Computed values

A surface S atom (bonded to 3 Zn, and to Hf of the adsorbate; 0.1 Å below the adsorbate-free surface's top heavy atom; one of 2 alike) beside intact adsorbed HfCl4 on bare zinc-blende ZnS(110) (coverage 0.82 per nm²) was studied in PBEsol ΔSCF on r2SCAN+rVV10 geometries (remark: its lab check passed, but had no case like this), where its S 2p3/2 BE (vs. E_vac of the adsorbate-free surface, one-point calibration to experiment) equals 167.24 eV and its binding energy offset of the sulfur 2p3/2 photoemission peak from the substrate's own peak equals 0.07 eV. An S atom (in CH3O3S; bonded to 3 O and C; accepting an H bond from O) of the adsorbed product of the step OH* + MeSO3H → O3SMe* + H2O on rutile SnO2(110) hydroxylated to 4.7 terminal OH and 4.7 bridging OH per nm² (coverage 0.78 per nm²) was studied in r2SCAN ΔSCF on r2SCAN+rVV10 geometries (remark: its lab check passed, but had no case like this; the product may have lower forms), where its S 2p3/2 BE (vs. E_vac of the adsorbate-free surface, one-point calibration to experiment) equals 173.55 eV. An S atom (in CH3O3S; bonded to 3 O and C; accepting an H bond from O) of the adsorbed product of the step OH* + MeSO3H → O3SMe* + H2O on hydroxylated β-Ga2O3(010), with 5.8 terminal OH and 5.8 bridging OH per nm² (coverage 0.73 per nm²) was studied in PBEsol ΔSCF on r2SCAN+rVV10 geometries (remark: its lab check passed, but had no case like this; the product may have lower forms), where its S 2p3/2 BE (vs. E_vac of the adsorbate-free surface, one-point calibration to experiment) equals 173.04 eV. An S atom (in C2H5S; bonded to C, and to 2 Y of the surface) of reacted EtSH (split into C2H5S (on Y) and H (on O)) on hydroxylated bixbyite Y2O3(111), with 3.1 bridging OH per nm² (coverage 0.52 per nm²) was studied in r2SCAN ΔSCF on r2SCAN+rVV10 geometries (remark: its lab check passed, but had no case like this; other products may be lower), where its S 2p3/2 BE (vs. E_vac of the adsorbate-free surface, one-point calibration to experiment) equals 165.30 eV.